Calculated properties

1. hexagonal WO3 (space group P63/mcm, #193), N incorporated on the O sublattice (next to 1 W), on 1 of 18 sublattice sites: r²SCAN net spin magnetic moment per cell 1 μ_B, maximum local spin moment 0.603 μ_B
2. stibnite Sb2S3, Ta incorporated on the Sb sublattice (5-fold site), on 1 of 16 sublattice sites: mBEEF (remark: doubtful: the moment doesn't fit the electron count, so bands are partly filled on this k-mesh) net spin magnetic moment per cell 0.887 μ_B, maximum local spin moment 0.541 μ_B
3. rhombohedral TiMnF6 (space group R-3, #148), neutral F vacancy, 32-atom simulation cell: GGA-PBEsol (remark: doubtful: the moment doesn't fit the electron count, so bands are partly filled on this k-mesh) net spin magnetic moment per cell 19.99 μ_B, maximum local spin moment 4.287 μ_B
4. orthorhombic CuLaBaS2Se (space group Cmcm, #63), P incorporated on the Se sublattice, on 1 of 6 sublattice sites: GGA-PBEsol (remark: doubtful) net spin magnetic moment per cell 0.216 μ_B, maximum local spin moment 0.049 μ_B
5. 1T-HfS2, Si incorporated on the S sublattice, on 1 of 18 sublattice sites: rVV10 (remark: doubtful) net spin magnetic moment per cell 0.500 μ_B, maximum local spin moment 0.169 μ_B
6. cubic AgBC4N4 (space group P-43m, #215), Te incorporated on the Ag sublattice, on 1 of 4 sublattice sites: r²SCAN net spin magnetic moment per cell 1 μ_B, maximum local spin moment 0.300 μ_B
7. Fe3PtNi4 (space group R-3m), neutral Pt-on-Fe antisite, 32-atom cell: GGA-PBEsol (remark: doubtful) net spin magnetic moment per cell 40.66 μ_B
8. triclinic SnBa2Te3 (space group P-1, #2), I incorporated on the Te sublattice (5-fold site), on 1 of 18 sublattice sites: GGA-PBEsol (remark: doubtful) net spin magnetic moment per cell 0.255 μ_B, maximum local spin moment 0.058 μ_B
9. tetragonal AuRb5O2Po (space group P4/mmm, #123), neutral Rb vacancy (10-fold site), 36-atom simulation cell: r2SCAN+D3(BJ) net spin magnetic moment per cell 1 μ_B, maximum local spin moment 0.114 μ_B
10. ferroelectric LiNbO3 (space group R3c), K substituting for Nb, 12.5% K: r2SCAN+rVV10 net spin magnetic moment per cell 4 μ_B, maximum local spin moment 0.829 μ_B
11. trigonal Mg2SiO4 (space group P-3m1, #164), Ag incorporated on the Si sublattice, on 1 of 4 sublattice sites: BLYP net spin magnetic moment per cell 1 μ_B, maximum local spin moment 0.652 μ_B
12. hexagonal Ir3Cr (space group P63/mmc, #194), neutral Cr vacancy, 24-atom simulation cell: r2SCAN-L (remark: doubtful) net spin magnetic moment per cell 1.52 μ_B
13. powellite (MoCaO4), W incorporated on the Ca sublattice, on 1 of 4 sublattice sites: r²SCAN (remark: doubtful) net spin magnetic moment per cell 2 μ_B, maximum local spin moment 0.831 μ_B
14. trigonal HgScRbF6 (space group P312, #149), O incorporated on the F sublattice, 5.56% O substitution: GGA-PBEsol net spin magnetic moment per cell 1 μ_B, maximum local spin moment 0.738 μ_B
15. trigonal VInCaF6 (space group P312, #149), neutral Ne interstitial, 27-atom simulation cell: r²SCAN net spin magnetic moment per cell 6 μ_B, maximum local spin moment 1.628 μ_B
16. wurtzstannite ZnCu2GeS4, Co incorporated on the Cu sublattice, 12.5% Co substitution: r²SCAN net spin magnetic moment per cell 2 μ_B, maximum local spin moment 1.807 μ_B
17. tetragonal ZrHf2GeO8 (space group I-42m, #121), neutral F interstitial, 24-atom simulation cell: GGA-PBEsol net spin magnetic moment per cell 0.905 μ_B, maximum local spin moment 0.091 μ_B
18. rhombohedral LaCaPTe (space group R3m, #160), neutral La vacancy, 28-atom simulation cell: PBEsol+SOC (remark: doubtful: the moment doesn't fit the electron count, so bands are partly filled on this k-mesh) net spin magnetic moment per cell 2.064 μ_B, maximum local spin moment 0.180 μ_B, magnitude of the largest atomic orbital magnetic moment 0.009 μ_B
19. Fe2Ge3 (space group P-4c2), Bi substituting for Ge (5-fold site), 1 in 24: r2SCAN+rVV10 (remark: doubtful) net spin magnetic moment per cell 0.018 μ_B, maximum local spin moment 2.038 μ_B
20. orthorhombic HfCaO3 (space group Imma, #74), neutral Hf vacancy, 30-atom simulation cell: vdW-DF net spin magnetic moment per cell 4 μ_B, maximum local spin moment 0.565 μ_B
21. MgAg2GeS4 (space group I-4), P substituting for S, 1 in 16: MS0 net spin magnetic moment per cell 0.998 μ_B, maximum local spin moment 0.237 μ_B
22. cubic TaKO3 (space group Pm-3m, #221), Ti incorporated on the K sublattice, on 1 of 8 sublattice sites: mTASK (remark: doubtful: the moment doesn't fit the electron count, so bands are partly filled on this k-mesh) net spin magnetic moment per cell 1.889 μ_B, maximum local spin moment 1.629 μ_B
23. MgGeO3 ilmenite, P incorporated on the O sublattice, on 1 of 24 sublattice sites: DFT-LDA net spin magnetic moment per cell 1 μ_B, maximum local spin moment 0.581 μ_B
24. orthorhombic SrN6 (space group Fddd, #70), S incorporated on the N sublattice (3-fold site), on 1 of 36 sublattice sites: GGA-PBEsol net spin magnetic moment per cell 1 μ_B, maximum local spin moment 0.170 μ_B
25. CuInW2O8 (space group P2), N substituting for O (site 3 of 4), 1 in 16: r²SCAN net spin magnetic moment per cell 1 μ_B, maximum local spin moment 0.471 μ_B
26. hexagonal Nb2Ti3Ge3 (space group P63/mcm, #193), vanadium incorporated on the Ti sublattice, on 1 of 12 sublattice sites: r²SCAN (remark: doubtful) net spin magnetic moment per cell 2.612 μ_B
27. monoclinic VTi3Hf2N6 (space group Pm, #6), F incorporated on the N sublattice (next to 2 Hf, 2 Ti and 2 V), on 1 of 12 sublattice sites: HSEsol net spin magnetic moment per cell 3.56 μ_B, maximum local spin moment 1.988 μ_B
28. monoclinic InAlScYN4 (space group P2/m, #10), neutral Sc vacancy, 32-atom simulation cell: WC (remark: doubtful: the moment doesn't fit the electron count, so bands are partly filled on this k-mesh) net spin magnetic moment per cell 2.752 μ_B, maximum local spin moment 0.320 μ_B
29. trigonal CuSrNaF6 (space group P312, #149), neutral Sr self-interstitial, 27-atom simulation cell: PBEsol+D3(BJ) (remark: doubtful) net spin magnetic moment per cell 1.999 μ_B, maximum local spin moment 1.097 μ_B
30. CuCo2O4 (space group Fd-3m), neutral Co vacancy, 28-atom cell: HSE12s net spin magnetic moment per cell 7 μ_B, maximum local spin moment 0.868 μ_B
31. geikielite (TiMgO3) (space group R-3, #148), Y incorporated on the Ti sublattice, on 1 of 8 sublattice sites: GGA-PBEsol net spin magnetic moment per cell 1 μ_B, maximum local spin moment 0.111 μ_B
32. FrRb3Te2 (space group P-4m2), I substituting for Te, 1 in 8: TASK (remark: doubtful) net spin magnetic moment per cell 0.996 μ_B